Simulation summary

[r²SCAN] Ag4SO4 (I-42m): perceptual lightness L* = 60, CIELAB a* = 20, CIELAB yellow-blue coordinate b* = 24, C* value in CIELAB color space = 31
[r²SCAN] La2ScZn3 (P63/mmc): perceptual lightness L* = 85, CIELAB a* = -1, CIELAB yellow-blue coordinate b* = 0.00, C* value in CIELAB color space = 1
[r²SCAN] ScNi4B4 (P42/nmc): perceptual lightness L* = 81, CIELAB a* = -5, CIELAB yellow-blue coordinate b* = 11, C* value in CIELAB color space = 13
[r²SCAN] ScCo2SiB (I4mm): perceptual lightness L* = 75, CIELAB a* = 2, CIELAB yellow-blue coordinate b* = 8, C* value in CIELAB color space = 8
[r²SCAN] SrMg3Rh (P21/m): perceptual lightness L* = 83, CIELAB a* = 2, CIELAB yellow-blue coordinate b* = 2, C* value in CIELAB color space = 3
[r²SCAN] Fe6CoSi (P4/mmm): perceptual lightness L* = 80, CIELAB a* = -2, CIELAB yellow-blue coordinate b* = 3, C* value in CIELAB color space = 3
[r²SCAN] ordered ZnGa0.5Al2.5 (Cmcm): perceptual lightness L* = 91, CIELAB a* = -2, CIELAB yellow-blue coordinate b* = -4, C* value in CIELAB color space = 4
[r²SCAN] SrCu4Al2 (I4/mcm): perceptual lightness L* = 74, CIELAB a* = 3, CIELAB yellow-blue coordinate b* = -2, C* value in CIELAB color space = 4
[r²SCAN] Y2SiP (Cmcm): perceptual lightness L* = 67, CIELAB a* = -1, CIELAB yellow-blue coordinate b* = -3, C* value in CIELAB color space = 4
[r²SCAN] Sc4PtCu3 (R-3m): perceptual lightness L* = 70, CIELAB a* = 8, CIELAB yellow-blue coordinate b* = 20, C* value in CIELAB color space = 21
[r²SCAN] ErMgPd (P-62m): perceptual lightness L* = 83, CIELAB a* = -4, CIELAB yellow-blue coordinate b* = 10, C* value in CIELAB color space = 11
[r²SCAN] Zr6Pt7Al16 (Fm-3m): perceptual lightness L* = 76, CIELAB a* = -5, CIELAB yellow-blue coordinate b* = 0.00, C* value in CIELAB color space = 5